Relaxed structures from a DFT study of SiHCl3 adsorbed on Si-terminated tetragonal MoSi2(112) precovered with 16.9 Si per nm²

They can include metastable forms and reference structures, such as a clean host or a free molecule. Learned potentials proposed many of the starting structures, and made any amorphous part.

A slab (Cl3HMo24Si82), relaxed in rev-vdW-DF2 with the first 48 atoms held:
110
Lattice="12.8556 0 0 -3.222 9.6417 0 0 0 30" pbc="T T F"
Si 3.178 3.18 6
Si 9.606 3.18 6
Si -0.039 6.394 6
Si 6.389 6.394 6
Si 3.172 9.608 6
Si 9.6 9.608 6
Si 5.609 2.397 6.673
Si 12.036 2.397 6.673
Si 2.392 5.611 6.673
Si 8.82 5.611 6.673
Si -0.825 8.825 6.673
Si 5.603 8.825 6.673
Mo 1.581 1.583 7.321
Mo 8.009 1.583 7.321
Mo 4.793 4.797 7.321
Mo 11.22 4.797 7.321
Mo 1.576 8.011 7.321
Mo 8.004 8.011 7.321
Si 3.982 0.769 7.968
Si 10.41 0.769 7.968
Si 0.765 3.983 7.968
Si 7.193 3.983 7.968
Si 3.977 7.197 7.968
Si 10.404 7.197 7.968
Si 3.196 3.199 8.641
Si 9.624 3.199 8.641
Si -0.02 6.413 8.641
Si 6.407 6.413 8.641
Si 3.191 9.627 8.641
Si 9.619 9.627 8.641
Mo 5.597 2.385 9.289
Mo 12.024 2.385 9.289
Mo 2.38 5.599 9.289
Mo 8.808 5.599 9.289
Mo -0.836 8.813 9.289
Mo 5.591 8.813 9.289
Si 1.57 1.571 9.937
Si 7.997 1.571 9.937
Si 4.781 4.785 9.937
Si 11.209 4.785 9.937
Si 1.564 7.999 9.937
Si 7.992 7.999 9.937
Si 4 0.787 10.609
Si 10.428 0.787 10.609
Si 0.784 4.001 10.609
Si 7.212 4.001 10.609
Si 3.995 7.215 10.609
Si 10.423 7.215 10.609
Mo 3.185 3.188 11.291
Mo 9.602 3.178 11.283
Mo -0.005 6.389 11.304
Mo 6.408 6.425 11.305
Mo 3.163 9.619 11.27
Mo 9.618 9.633 11.256
Si 5.578 2.408 11.89
Si 12.027 2.417 11.893
Si 2.38 5.608 11.927
Si -0.807 8.784 11.906
Si 5.594 8.821 11.917
Si 8.843 5.577 11.992
Si 1.628 7.974 12.54
Si 8.02 8.08 12.467
Si 1.588 1.6 12.557
Si 7.99 1.592 12.614
Si 4.789 4.826 12.63
Si 11.166 4.782 12.733
Mo 10.414 0.856 13.207
Mo 7.121 3.975 13.213
Mo -2.359 7.248 13.175
Mo 4.016 7.26 13.223
Mo 4.053 0.736 13.3
Mo 0.82 3.96 13.279
Si 3.219 3.14 13.848
Si 6.758 6.397 13.803
Si 3.176 9.552 13.788
Si 9.475 9.569 13.799
Si 9.461 3.195 13.871
Si 0.032 6.393 13.898
Si 11.654 2.92 14.547
Si 2.908 5.36 14.542
Si -1.204 9.389 14.455
Si 5.968 2.153 14.634
Si 5.426 9.422 14.605
Si 8.743 7.358 14.983
Si 1.029 8.382 15.091
Si 1.224 2.546 15.45
Si 6.035 4.621 15.498
Si 11.097 0.082 15.592
Si -1.729 6.526 15.649
Si 5.36 6.909 15.622
Si 3.453 1.603 15.789
Si 8.226 3.828 15.886
Si 0.519 4.915 15.986
Si 3.119 7.61 16
Si -0.932 8.599 16.627
Si 4.474 9.507 16.808
Si -0.276 1.32 16.944
Si 6.907 2.08 16.863
Si 11.637 3.514 16.917
Si 2.659 5.397 16.936
Si 4.746 3.259 17.004
Si 9.816 5.13 17.055
Si 6.575 8.354 17.057
Si 8.858 7.366 17.422
H 1.681 8.669 18.092
Si -2.555 9.165 18.311
Si 1.6 8.422 19.547
Cl 0.35 6.839 19.904
Cl 3.47 7.991 20.265
Cl 4.103 0.462 20.458

A slab (Cl3HMo24Si82), relaxed in rev-vdW-DF2 with the first 48 atoms held:
110
Lattice="12.8556 0 0 -3.222 9.6417 0 0 0 30" pbc="T T F"
Si 3.178 3.18 6
Si 9.606 3.18 6
Si -0.039 6.394 6
Si 6.389 6.394 6
Si 3.172 9.608 6
Si 9.6 9.608 6
Si 5.609 2.397 6.673
Si 12.036 2.397 6.673
Si 2.392 5.611 6.673
Si 8.82 5.611 6.673
Si -0.825 8.825 6.673
Si 5.603 8.825 6.673
Mo 1.581 1.583 7.321
Mo 8.009 1.583 7.321
Mo 4.793 4.797 7.321
Mo 11.22 4.797 7.321
Mo 1.576 8.011 7.321
Mo 8.004 8.011 7.321
Si 3.982 0.769 7.968
Si 10.41 0.769 7.968
Si 0.765 3.983 7.968
Si 7.193 3.983 7.968
Si 3.977 7.197 7.968
Si 10.404 7.197 7.968
Si 3.196 3.199 8.641
Si 9.624 3.199 8.641
Si -0.02 6.413 8.641
Si 6.407 6.413 8.641
Si 3.191 9.627 8.641
Si 9.619 9.627 8.641
Mo 5.597 2.385 9.289
Mo 12.024 2.385 9.289
Mo 2.38 5.599 9.289
Mo 8.808 5.599 9.289
Mo -0.836 8.813 9.289
Mo 5.591 8.813 9.289
Si 1.57 1.571 9.937
Si 7.997 1.571 9.937
Si 4.781 4.785 9.937
Si 11.209 4.785 9.937
Si 1.564 7.999 9.937
Si 7.992 7.999 9.937
Si 4 0.787 10.609
Si 10.428 0.787 10.609
Si 0.784 4.001 10.609
Si 7.212 4.001 10.609
Si 3.995 7.215 10.609
Si 10.423 7.215 10.609
Mo 3.184 3.185 11.29
Mo 9.603 3.179 11.284
Mo -0.006 6.389 11.304
Mo 6.409 6.425 11.302
Mo 3.162 9.622 11.271
Mo 9.618 9.633 11.259
Si 5.578 2.409 11.888
Si 12.025 2.416 11.895
Si 2.381 5.607 11.922
Si -0.806 8.783 11.906
Si 5.593 8.822 11.921
Si 8.842 5.578 11.992
Si 1.631 7.972 12.538
Si 8.019 8.082 12.469
Si 1.59 1.597 12.559
Si 7.99 1.595 12.61
Si 4.786 4.825 12.627
Si 11.165 4.783 12.735
Mo 10.408 0.856 13.213
Mo 7.119 3.979 13.212
Mo -2.358 7.248 13.181
Mo 4.015 7.255 13.205
Mo 4.057 0.735 13.304
Mo 0.82 3.959 13.282
Si 3.221 3.14 13.85
Si 6.746 6.402 13.797
Si 3.179 9.549 13.784
Si 9.478 9.572 13.803
Si 9.457 3.196 13.871
Si 0.037 6.392 13.897
Si 11.649 2.92 14.546
Si 2.903 5.365 14.532
Si -1.196 9.368 14.453
Si 5.969 2.154 14.627
Si 5.414 9.437 14.636
Si 8.739 7.356 14.984
Si 1.065 8.368 15.094
Si 1.221 2.529 15.441
Si 6.037 4.635 15.494
Si 11.098 0.082 15.595
Si 5.341 6.927 15.617
Si -1.714 6.541 15.66
Si 3.449 1.59 15.789
Si 8.224 3.837 15.888
Si 0.513 4.903 15.978
Si 3.116 7.597 16.105
Si -0.891 8.618 16.636
Si -0.275 1.317 16.947
Si 6.899 2.09 16.86
Si 11.633 3.51 16.914
Si 2.657 5.351 16.924
Si 4.465 9.511 16.854
Si 4.73 3.272 16.979
Si 9.82 5.136 17.053
Si 6.576 8.356 17.054
Si 8.862 7.372 17.421
Si -2.541 9.165 18.304
Cl 1.546 9.56 19.386
Cl 0.207 6.498 19.637
Cl 3.447 6.992 20.33
Si 1.572 7.802 20.434
H 1.226 8.065 21.844

A slab (Cl3HMo24Si82), relaxed in rev-vdW-DF2 with the first 48 atoms held:
110
Lattice="12.8556 0 0 -3.222 9.6417 0 0 0 30" pbc="T T F"
Si 3.178 3.18 6
Si 9.606 3.18 6
Si -0.039 6.394 6
Si 6.389 6.394 6
Si 3.172 9.608 6
Si 9.6 9.608 6
Si 5.609 2.397 6.673
Si 12.036 2.397 6.673
Si 2.392 5.611 6.673
Si 8.82 5.611 6.673
Si -0.825 8.825 6.673
Si 5.603 8.825 6.673
Mo 1.581 1.583 7.321
Mo 8.009 1.583 7.321
Mo 4.793 4.797 7.321
Mo 11.22 4.797 7.321
Mo 1.576 8.011 7.321
Mo 8.004 8.011 7.321
Si 3.982 0.769 7.968
Si 10.41 0.769 7.968
Si 0.765 3.983 7.968
Si 7.193 3.983 7.968
Si 3.977 7.197 7.968
Si 10.404 7.197 7.968
Si 3.196 3.199 8.641
Si 9.624 3.199 8.641
Si -0.02 6.413 8.641
Si 6.407 6.413 8.641
Si 3.191 9.627 8.641
Si 9.619 9.627 8.641
Mo 5.597 2.385 9.289
Mo 12.024 2.385 9.289
Mo 2.38 5.599 9.289
Mo 8.808 5.599 9.289
Mo -0.836 8.813 9.289
Mo 5.591 8.813 9.289
Si 1.57 1.571 9.937
Si 7.997 1.571 9.937
Si 4.781 4.785 9.937
Si 11.209 4.785 9.937
Si 1.564 7.999 9.937
Si 7.992 7.999 9.937
Si 4 0.787 10.609
Si 10.428 0.787 10.609
Si 0.784 4.001 10.609
Si 7.212 4.001 10.609
Si 3.995 7.215 10.609
Si 10.423 7.215 10.609
Mo 3.183 3.182 11.291
Mo 9.602 3.18 11.283
Mo -0.008 6.389 11.306
Mo 6.413 6.423 11.295
Mo 3.161 9.627 11.272
Mo 9.618 9.633 11.264
Si 5.577 2.41 11.887
Si 12.022 2.414 11.897
Si 2.381 5.606 11.92
Si -0.808 8.783 11.908
Si 5.593 8.823 11.924
Si 8.838 5.58 11.993
Si 1.633 7.972 12.53
Si 8.019 8.084 12.473
Si 1.591 1.596 12.563
Si 7.991 1.599 12.603
Si 4.784 4.823 12.619
Si 11.161 4.782 12.737
Mo 10.401 0.854 13.219
Mo 7.116 3.982 13.213
Mo -2.358 7.248 13.191
Mo 4.016 7.247 13.177
Mo 4.058 0.736 13.309
Mo 0.818 3.957 13.287
Si 6.724 6.409 13.787
Si 3.183 9.547 13.782
Si 9.485 9.578 13.81
Si 3.219 3.144 13.855
Si 9.45 3.196 13.874
Si 0.038 6.385 13.899
Si 11.642 2.915 14.542
Si 2.904 5.377 14.534
Si -1.181 9.344 14.455
Si 5.962 2.157 14.62
Si 5.399 9.447 14.67
Si 8.726 7.353 14.986
Si 1.117 8.336 15.077
Si 1.212 2.512 15.437
Si 6.031 4.652 15.488
Si 11.095 0.077 15.597
Si 5.296 6.951 15.604
Si -1.711 6.555 15.671
Si 3.435 1.57 15.794
Si 8.21 3.837 15.892
Si 0.508 4.881 15.973
Si 3.106 7.599 16.251
Si -0.849 8.639 16.648
Si 6.864 2.101 16.869
Si 11.623 3.494 16.91
Si 2.652 5.318 16.932
Si 4.464 9.524 16.915
Si -0.281 1.309 16.951
Si 4.694 3.29 16.95
Si 9.815 5.131 17.049
Si 6.574 8.345 17.045
Si 8.853 7.357 17.426
Si -2.545 9.15 18.293
H -0.44 6.279 18.46
Si 0.02 6.079 19.852
Cl 0.752 4.173 20.057
Cl 1.486 7.44 20.279
Cl -1.553 6.322 21.132

A slab (Cl3HMo24Si82), relaxed in rev-vdW-DF2 with the first 48 atoms held:
110
Lattice="12.8556 0 0 -3.222 9.6417 0 0 0 30" pbc="T T F"
Si 3.178 3.18 6
Si 9.606 3.18 6
Si -0.039 6.394 6
Si 6.389 6.394 6
Si 3.172 9.608 6
Si 9.6 9.608 6
Si 5.609 2.397 6.673
Si 12.036 2.397 6.673
Si 2.392 5.611 6.673
Si 8.82 5.611 6.673
Si -0.825 8.825 6.673
Si 5.603 8.825 6.673
Mo 1.581 1.583 7.321
Mo 8.009 1.583 7.321
Mo 4.793 4.797 7.321
Mo 11.22 4.797 7.321
Mo 1.576 8.011 7.321
Mo 8.004 8.011 7.321
Si 3.982 0.769 7.968
Si 10.41 0.769 7.968
Si 0.765 3.983 7.968
Si 7.193 3.983 7.968
Si 3.977 7.197 7.968
Si 10.404 7.197 7.968
Si 3.196 3.199 8.641
Si 9.624 3.199 8.641
Si -0.02 6.413 8.641
Si 6.407 6.413 8.641
Si 3.191 9.627 8.641
Si 9.619 9.627 8.641
Mo 5.597 2.385 9.289
Mo 12.024 2.385 9.289
Mo 2.38 5.599 9.289
Mo 8.808 5.599 9.289
Mo -0.836 8.813 9.289
Mo 5.591 8.813 9.289
Si 1.57 1.571 9.937
Si 7.997 1.571 9.937
Si 4.781 4.785 9.937
Si 11.209 4.785 9.937
Si 1.564 7.999 9.937
Si 7.992 7.999 9.937
Si 4 0.787 10.609
Si 10.428 0.787 10.609
Si 0.784 4.001 10.609
Si 7.212 4.001 10.609
Si 3.995 7.215 10.609
Si 10.423 7.215 10.609
Mo 3.184 3.185 11.291
Mo 9.602 3.178 11.284
Mo -0.006 6.388 11.305
Mo 6.409 6.425 11.302
Mo 3.162 9.622 11.27
Mo 9.618 9.633 11.259
Si 5.578 2.409 11.889
Si 12.025 2.416 11.894
Si 2.381 5.607 11.923
Si -0.806 8.783 11.907
Si 5.594 8.822 11.921
Si 8.842 5.578 11.993
Si 1.63 7.972 12.539
Si 8.02 8.082 12.469
Si 1.589 1.597 12.559
Si 7.99 1.595 12.61
Si 4.787 4.825 12.627
Si 11.165 4.783 12.735
Mo 10.409 0.856 13.212
Mo 7.119 3.978 13.213
Mo -2.358 7.248 13.18
Mo 4.016 7.256 13.205
Mo 4.056 0.735 13.304
Mo 0.82 3.959 13.282
Si 3.221 3.142 13.85
Si 6.748 6.402 13.799
Si 3.178 9.549 13.785
Si 9.477 9.571 13.803
Si 9.456 3.196 13.871
Si 0.037 6.392 13.897
Si 11.648 2.92 14.545
Si 2.903 5.366 14.534
Si -1.197 9.371 14.454
Si 5.97 2.153 14.627
Si 5.415 9.435 14.631
Si 8.74 7.355 14.985
Si 1.062 8.37 15.095
Si 1.219 2.526 15.439
Si 6.035 4.633 15.494
Si 11.096 0.081 15.594
Si 5.338 6.925 15.616
Si -1.716 6.537 15.658
Si 3.449 1.592 15.789
Si 8.222 3.835 15.888
Si 0.513 4.903 15.977
Si 3.115 7.604 16.104
Si -0.898 8.615 16.634
Si 4.47 9.514 16.848
Si -0.276 1.315 16.946
Si 6.895 2.09 16.862
Si 11.634 3.509 16.913
Si 2.655 5.359 16.926
Si 4.726 3.273 16.983
Si 9.818 5.134 17.052
Si 6.576 8.351 17.053
Si 8.86 7.369 17.424
Si -2.542 9.163 18.306
Cl 1.584 9.301 19.359
Cl 0.024 6.342 19.605
Si 1.403 7.589 20.468
Cl 3.22 6.653 20.553
H 0.958 7.933 21.832

A slab (Cl3HMo24Si82), relaxed in rev-vdW-DF2 with the first 48 atoms held:
110
Lattice="12.8556 0 0 -3.222 9.6417 0 0 0 30" pbc="T T F"
Si 3.178 3.18 6
Si 9.606 3.18 6
Si -0.039 6.394 6
Si 6.389 6.394 6
Si 3.172 9.608 6
Si 9.6 9.608 6
Si 5.609 2.397 6.673
Si 12.036 2.397 6.673
Si 2.392 5.611 6.673
Si 8.82 5.611 6.673
Si -0.825 8.825 6.673
Si 5.603 8.825 6.673
Mo 1.581 1.583 7.321
Mo 8.009 1.583 7.321
Mo 4.793 4.797 7.321
Mo 11.22 4.797 7.321
Mo 1.576 8.011 7.321
Mo 8.004 8.011 7.321
Si 3.982 0.769 7.968
Si 10.41 0.769 7.968
Si 0.765 3.983 7.968
Si 7.193 3.983 7.968
Si 3.977 7.197 7.968
Si 10.404 7.197 7.968
Si 3.196 3.199 8.641
Si 9.624 3.199 8.641
Si -0.02 6.413 8.641
Si 6.407 6.413 8.641
Si 3.191 9.627 8.641
Si 9.619 9.627 8.641
Mo 5.597 2.385 9.289
Mo 12.024 2.385 9.289
Mo 2.38 5.599 9.289
Mo 8.808 5.599 9.289
Mo -0.836 8.813 9.289
Mo 5.591 8.813 9.289
Si 1.57 1.571 9.937
Si 7.997 1.571 9.937
Si 4.781 4.785 9.937
Si 11.209 4.785 9.937
Si 1.564 7.999 9.937
Si 7.992 7.999 9.937
Si 4 0.787 10.609
Si 10.428 0.787 10.609
Si 0.784 4.001 10.609
Si 7.212 4.001 10.609
Si 3.995 7.215 10.609
Si 10.423 7.215 10.609
Mo 3.185 3.187 11.291
Mo 9.602 3.178 11.284
Mo -0.005 6.389 11.304
Mo 6.408 6.425 11.305
Mo 3.163 9.619 11.27
Mo 9.618 9.633 11.256
Si 5.578 2.408 11.89
Si 12.027 2.417 11.893
Si 2.38 5.608 11.927
Si -0.807 8.784 11.906
Si 5.594 8.821 11.918
Si 8.843 5.577 11.992
Si 1.628 7.974 12.54
Si 8.02 8.08 12.468
Si 1.588 1.6 12.558
Si 7.99 1.592 12.614
Si 4.789 4.826 12.63
Si 11.166 4.782 12.733
Mo 10.414 0.856 13.207
Mo 7.12 3.975 13.213
Mo -2.359 7.248 13.176
Mo 4.015 7.26 13.222
Mo 4.053 0.736 13.3
Mo 0.82 3.96 13.279
Si 3.22 3.14 13.848
Si 6.758 6.397 13.804
Si 3.176 9.552 13.788
Si 9.475 9.569 13.8
Si 9.46 3.195 13.871
Si 0.032 6.393 13.897
Si 11.653 2.92 14.546
Si 2.908 5.36 14.541
Si -1.204 9.389 14.455
Si 5.968 2.152 14.634
Si 5.425 9.423 14.607
Si 8.743 7.357 14.984
Si 1.031 8.382 15.091
Si 1.223 2.544 15.449
Si 6.034 4.621 15.497
Si 11.096 0.081 15.593
Si -1.727 6.527 15.65
Si 5.358 6.909 15.621
Si 3.452 1.603 15.79
Si 8.225 3.83 15.886
Si 0.519 4.915 15.985
Si 3.119 7.609 16.005
Si -0.93 8.601 16.628
Si 4.471 9.508 16.81
Si -0.278 1.322 16.944
Si 6.906 2.082 16.864
Si 11.635 3.516 16.916
Si 2.659 5.395 16.936
Si 4.744 3.26 17.004
Si 9.815 5.133 17.054
Si 6.572 8.355 17.057
Si 8.857 7.369 17.422
H 1.685 8.643 18.112
Si -2.555 9.168 18.311
Si 1.589 8.383 19.564
Cl 0.327 6.804 19.897
Cl 3.449 7.938 20.297
Cl 4.09 0.42 20.482
